[PBE+U] CrO(OH) in P2₁3: theoretical smallest direct band-gap energy E_g,dir = 2.20 eV
[hybrid DFT (HSE06)] RbNa₂BO₃ in Pmmn: theoretical smallest direct band-gap energy E_g,dir = 5.11 eV
[hybrid DFT (HSE06)] LuAlO3 in P63cm: theoretical smallest direct band-gap energy E_g,dir = 5.59 eV, D_calc = 7.39 g/cm^3, energy above the convex hull of competing phases = 66 meV/atom [experiment: LuAlO3 (perovskite, Pnma): density 8.34 g/cm³ (single crystal)]
[hybrid DFT (HSE06)] TlCoMn₃O₈ in R3̄m: theoretical smallest direct band-gap energy E_g,dir = 2.87 eV
[HSEsol] Rb₂WSe₄ in Pnma: theoretical smallest direct band-gap energy E_g,dir = 1.99 eV, theoretical E_g^SOC = 1.97 eV, D_calc = 4.82 g/cm^3, energy above the convex hull of competing phases = 5 meV/atom
[hybrid DFT (HSE06)] AgGaI₄ in P4̄2c: theoretical smallest direct band-gap energy E_g,dir = 2.65 eV
[hybrid DFT (HSE06)] PbMg2F6 in P4/mmm: theoretical smallest direct band-gap energy E_g,dir = 6.73 eV, D_calc = 4.88 g/cm^3
[hybrid DFT (HSE06)] Rb2ScF5 in P4/mmm: theoretical smallest direct band-gap energy E_g,dir = 8.47 eV
[hybrid DFT (HSE06)] Lu₂Se₃ in P2₁/m: theoretical smallest direct band-gap energy E_g,dir = 1.60 eV
[r2SCAN+U] NaFe4Nb3O12 in P1: theoretical smallest direct band-gap energy E_g,dir = 1.07 eV
[DFT (r2SCAN)] KW(PO₄)₂ in C2/m: theoretical smallest direct band-gap energy E_g,dir = 0.47 eV
[hybrid DFT (HSE06)] Nb2Te2ICl5 in P2: theoretical smallest direct band-gap energy E_g,dir = 1.76 eV
[r2SCANh] KLi₂NbO₄ in I4̄2m: theoretical smallest direct band-gap energy E_g,dir = 6.78 eV, D_calc = 3.30 g/cm^3, energy above the convex hull of competing phases = 57 meV/atom
[DFT (PBE)] AlF3 in Pm-3m, no spin: theoretical smallest direct band-gap energy E_g,dir = 8.24 eV [experiment: AlF3 (R-3c): band gap 11.0 eV (approximate value)]
[DFT (r2SCAN)] NbMoO₄ in I4₁md: theoretical smallest direct band-gap energy E_g,dir = 0.36 eV
[DFT (PBE)] Zn(OH)₂ in P2₁2₁2₁: theoretical smallest direct band-gap energy E_g,dir = 3.00 eV